Calculated properties

Compound & Space group & Case & Method & Remark & Result \\
\hline
Al1 As1 In1 P1 & Pmm2 & -1.2% biaxial strain parallel to (010) & BEEF-vdW & - & E_strain 2.938 meV per atom; average in-plane stress (σxx + σyy)/2 (tensile > 0) -1.576 GPa \\
Al1 As1 Ga1 Sb1 & Pmc21 & - & DFT (PBEsol) & - & bulk modulus B 60 GPa \\
Ca2 S1 Se3 Te1 Zn3 & Cm & - & DFT (PBEsol) & - & electron effective mass m* 0.17 m_e \\
Cl2 Hg2 P1 & C2/m & - & DFT (PBEsol) & without LO-TO splitting & maximum zone-center phonon frequency (no LO-TO splitting) 460 1/cm \\
Pt2 Sb1 Ti2 Tl1 & I-42d & - & DFT (PBEsol) & doubtful & relative permittivity εr (electronic contribution, averaged over directions) 22.12; lattice thermal conductivity at 300 K, averaged over x, y and z 8.625 W/(m K); κL perpendicular to c at 300 K 8.678 W/(m K); lattice thermal conductivity κL along c at 300 K 8.518 W/(m K); directionally averaged lattice thermal conductivity at 300 K without isotope scattering 8.706 W/(m K); directionally averaged long-wavelength refractive index 4.703 \\
Ag4 O1 S5 & C2 & - & TM & doubtful: it includes the strain energy of another functional's geometry & energy of mixing ΔE_mix (reference states: Ag2O3 and Ag2S3, both in space group Fdd2) 31.31 meV per atom \\
Ca2 In2 La4 O1 S1 & I4/mmm & - & r²SCAN+D3(BJ)-ATM & doubtful: the cell and its end members may not have kept one structure & energy of mixing ΔE_mix (reference states: CaLa2InO and CaLa2InS, both in space group P4/mmm) -5.745 meV per atom \\
Cs5CuO2Te & P4/mmm & at 1.5 GPa & MACE-MPA-0 (machine-learned potential) & - & volume per atom 36.4 A^3/atom \\